Computed values

When tetragonal zircon BVO (ε_biax = +1.5% in the (001) plane) is calculated with r²SCAN, the E_strain is 3.678 meV per atom and the average of the two in-plane principal stresses (tension taken as positive) is 2.639 GPa.